The etch step (*O)3SiCl + HF(g) + H2O(g) → (*O)2SiClF + *OH + H2O(g) (HF breaking the Si-O back bond, with H2O as the proton's relay) on α-cristobalite SiO2(101) with 4.9 Cl per nm² (1.63 nm² cell) was studied in HSE06-D3(BJ)//r²SCAN+rVV10 with a ωB97M-V cluster correction (remark: not checked against measurements; a better way to the gas may need less; the product is barely a minimum), where its E_des of the gaseous product equals 0.34 eV.